Q: What does PBEsol on HSE06 geometries give for In on Hf's site next to S on O's site in monoclinic HfO2 (space group P21/c) (charge 0, spin 1/2, on the O site with 3 Hf at a mean 2.08 Å, about C1 symmetry, nucleus: Hf with 7 O at 2.07 to 2.24 Å and 1 S at 2.82 Å, 2.82 Å from the atom with the most spin) (remark: this charge is never the stable one)?
A: The net spin on the atom (in its Voronoi cell) is -0.007 electrons.

Q: What does hybrid DFT (HSE06) give for F on O's site next to Zr on Y's site in cubic Y2O3 (space group Ia-3) (charge -1, spin 1/2, on the Y site with 6 O at a mean 2.28 Å, about C1 symmetry, nucleus: Y with 6 O at 2.23 to 2.36 Å, 3.76 Å from the atom with the most spin)?
A: The net spin on the atom (in its Voronoi cell) is 0.117 electrons, the net s spin on the atom (in its PAW sphere) is 0.004 electrons, the net p spin on the atom (in its PAW sphere) is 0.018 electrons, the net d spin on the atom (in its PAW sphere) is 0.054 electrons and the net f spin on the atom (in its PAW sphere) is 0.004 electrons.

Q: What does PBEsol on HSE06 geometries give for a substitutional indium impurity adjacent to a substitutional sulfur impurity in diamond cubic Si (charge 0, spin 1/2, about C3v symmetry, nucleus: Si with 3 Si at 2.34 to 2.35 Å and 1 S at 2.39 Å, with the most spin, mean of 3 alike) (remark: probably depends on the cell's size)?
A: The net spin on the atom (in its Voronoi cell) is 0.093 electrons.

Q: What does DD-PBE0 on HSE06 geometries give for Ti on Si's site next to interstitial O in 4H-SiC (space group P63mc) (4H polytype, charge +1, spin 1/2, on the quasi-cubic site of Si, about Cs symmetry, nucleus: Ti with 1 O at 1.93 Å and 5 C at 1.97 to 2.83 Å, part of the defect, 2.35 Å from the atom with the most spin)?
A: The net spin on the atom (in its Voronoi cell) is 0.139 electrons.

Task: estimate the PBEsol on HSE06 geometries result for C on O's site next to W on Hf's site in HfZrO4 (space group Pc) (polar orthorhombic phase, Hf and Zr in alternate (001) planes, charge -1, spin 1/2, on the O site with 1 Hf and 2 Zr at a mean 2.11 Å, about C1 symmetry, nucleus: Hf with 7 O at 2.03 to 2.28 Å, 3.75 Å from the atom with the most spin).
Answer: net spin on the atom (in its Voronoi cell) 0.003 electrons

Q: What does PBEsol on HSE06 geometries give for Cu on Hf's site in HfSiO4 (space group I41/amd) (charge +1, spin 2, about C1 symmetry, nucleus: Cu with 5 O at 1.93 to 2.06 Å, part of the defect and with the most spin) (remark: a lower, rearranged state exists)?
A: The net spin on the atom (in its Voronoi cell) is 0.942 electrons.

Q: What does PBEsol on HSE06 geometries give for a germanium-on-phosphorus substitution in cubic GaP (charge 0, spin 1/2, about C1 symmetry, nucleus: P with 4 Ga at 2.36 to 2.39 Å, 3.8 Å from the atom with the most spin) (remark: sensitive to the k-mesh)?
A: The net spin on the atom (in its Voronoi cell) is 0.047 electrons.

Q: What does PBEsol on HSE06 geometries give for an aluminum-on-silicon substitution adjacent to a sulfur-on-oxygen substitution in α-quartz SiO<sub>2</sub> (space group No. 154) (charge +2, spin 1/2, about C1 symmetry, nucleus: Si with 3 O at 1.58 to 1.59 Å and 1 S at 2.35 Å, 2.35 Å from the atom with the most spin)?
A: The net spin on the atom (in its Voronoi cell) is 0.003 electrons.